{"formula": "ordered Ag2In2.5Ga0.5", "sg": "C2/m", "xc": "r²SCAN", "plasma frequency [eV]": 6.50, "rms Fermi velocity [×10⁵ m/s]": 10.1, "resistivity times mean free path [×10⁻¹⁶ Ω m²]": 12.4, "lowest plasma frequency [eV]": 6.17, "highest plasma frequency [eV]": 6.90, "resistivity times mean free path along best axis [×10⁻¹⁶ Ω m²]": 11.2}
{"formula": "AuIrTe4 (gold iridium telluride)", "sg": "P2/m", "xc": "r2SCAN+rVV10", "plasma frequency [eV]": 1.38, "rms Fermi velocity [×10⁵ m/s]": 3.63, "resistivity times mean free path [×10⁻¹⁶ Ω m²]": 102, "lowest plasma frequency [eV]": 0.86, "highest plasma frequency [eV]": 1.63, "resistivity times mean free path along best axis [×10⁻¹⁶ Ω m²]": 76.5}
{"formula": "FeCoP (iron cobalt phosphide)", "sg": "P4/nmm", "xc": "r²SCAN", "plasma frequency [eV]": 2.01, "rms Fermi velocity [×10⁵ m/s]": 2.15, "resistivity times mean free path [×10⁻¹⁶ Ω m²]": 26.8, "lowest plasma frequency [eV]": 1.99, "highest plasma frequency [eV]": 2.02, "resistivity times mean free path along best axis [×10⁻¹⁶ Ω m²]": 26.4}
{"formula": "ClCs5ORb2", "sg": "Cmc21", "xc": "r2SCAN+rVV10", "plasma frequency [eV]": 2.11, "rms Fermi velocity [×10⁵ m/s]": 4.81, "resistivity times mean free path [×10⁻¹⁶ Ω m²]": 55.1, "lowest plasma frequency [eV]": 1.22, "highest plasma frequency [eV]": 2.92, "resistivity times mean free path along best axis [×10⁻¹⁶ Ω m²]": 29.9}
{"formula": "La2MgAu3Ge4 (lanthanum magnesium gold germanide)", "sg": "P-4m2", "xc": "r²SCAN", "plasma frequency [eV]": 3.73, "rms Fermi velocity [×10⁵ m/s]": 5.78, "resistivity times mean free path [×10⁻¹⁶ Ω m²]": 22.7, "lowest plasma frequency [eV]": 2.45, "highest plasma frequency [eV]": 4.23, "resistivity times mean free path along best axis [×10⁻¹⁶ Ω m²]": 18.2}
{"formula": "La-Co-Pd compound La4CoPd", "sg": "C2/c", "xc": "r²SCAN", "plasma frequency [eV]": 2.61, "rms Fermi velocity [×10⁵ m/s]": 2.68, "resistivity times mean free path [×10⁻¹⁶ Ω m²]": 20.8, "lowest plasma frequency [eV]": 2.42, "highest plasma frequency [eV]": 2.94, "resistivity times mean free path along best axis [×10⁻¹⁶ Ω m²]": 16.4}
{"formula": "As2PPt4Sr2", "sg": "I-4m2", "xc": "r²SCAN", "plasma frequency [eV]": 2.67, "rms Fermi velocity [×10⁵ m/s]": 2.72, "resistivity times mean free path [×10⁻¹⁶ Ω m²]": 23.1, "lowest plasma frequency [eV]": 1.58, "highest plasma frequency [eV]": 3.08, "resistivity times mean free path along best axis [×10⁻¹⁶ Ω m²]": 17.4}
{"formula": "Ta-Nb-Rh compound Ta3Nb4Rh", "sg": "P4/mmm", "xc": "r²SCAN", "plasma frequency [eV]": 5.73, "rms Fermi velocity [×10⁵ m/s]": 4.71, "resistivity times mean free path [×10⁻¹⁶ Ω m²]": 7.77, "lowest plasma frequency [eV]": 4.46, "highest plasma frequency [eV]": 6.26, "resistivity times mean free path along best axis [×10⁻¹⁶ Ω m²]": 6.42}